Calculated properties

## Sr$_{3}$CoNbN$_{4}$ (Pnna, orthorhombic)
r²SCAN results
remark: the magnetic order is undecided
maximum local moment m$_{max}$: 1.70 μ_B
net magnetization: 0.00 T
FM stabilisation energy against the most favourable competing order: 0.0 meV per magnetic atom

## Y$_{2}$MoO$_{5}$(O$_{2}$) (P2$_{1}$, monoclinic)
r2SCAN+rVV10 results
ΔH$_{f}$: -2.84 eV/atom

## RbKBa5MgFe4W2O19 (P63mc)
r²SCAN results
computed band-gap energy: 2.11 eV

## TiSn$_{2}$O$_{4}$ (P4$_{2}$/mbc, tetragonal)
r2SCAN+rVV10 results
volume: 15.2 A^3/atom

## (111) CoIr surface (I4$_{1}$/amd, tetragonal)
r²SCAN results
surface energy per unit area: 2.47 J m⁻²

## Fe$_{3}$MoO$_{6}$ (R-3, rhombohedral)
HSE results
volume: 10.9 A^3/atom

## CoPd$_{2}$CuGe$_{2}$ (C2/m, monoclinic)
r²SCAN results
bulk modulus: 149 GPa

## W7Si3 (R-3m)
r²SCAN results
mass density: 15.39 g/cm³
decomposition energy (negative if stable): 343 meV per atom
atomization energy per atom: 6.78 eV/atom
electronic density of states at the Fermi level N(E$_{F}$): 0.59 per eV per atom

## LaAl$_{3}$Te$_{6}$ (P-1, triclinic)
r2SCAN+rVV10 results
ΔH$_{f}$: -0.86 eV/atom

## La$_{2}$Y$_{2}$MnFe$_{3}$O$_{12}$ (P2$_{1}$/c, monoclinic)
r²SCAN results
total magnetic moment per atom: 0.00 μB per atom

## InTaF$_{8}$ (R-3m, rhombohedral)
r2SCAN+rVV10 results
computed direct band gap: 5.26 eV

## Zn$_{3}$BN$_{3}$ (P-6, hexagonal)
r²SCAN results
volume: 11.8 A^3/atom

## BaCoZnAs$_{2}$ (I-4m2, tetragonal)
GGA-PBEsol results
rigidity modulus: 29 GPa
Young's modulus E: 75 GPa

## Y$_{2}$Mn$_{2}$O$_{5}$ (Pnnm, orthorhombic)
r2SCAN+U results
maximum local moment m$_{max}$: 4.08 μ_B
net magnetization: 0.00 T
FM stabilisation energy against the most favourable competing order: -49 meV per magnetic atom

## Sr$_{2}$La$_{4}$Al$_{3}$Ti$_{2}$WO$_{18}$ (P-1, triclinic)
HSE results
computed band-gap energy: 1.14 eV

## ScCoPdIn (P4/nmm, tetragonal), double counting: fixed, bands: pbesol, kelvin: 600
PBEsol+DMFT at 600 K with a fixed double counting, paramagnetic results
paramagnetic DMFT band gap: 0.0 eV
DMFT quasiparticle mass enhancement m*/m$_{b}$: 1.95
DMFT electronic specific heat coefficient per formula unit: 21.0 mJ/(mol K²)
largest long-lived local moment along one axis in paramagnetic DMFT: 0.61 μ_B
maximum instantaneous local moment along a single axis (DMFT): 1.51 μ_B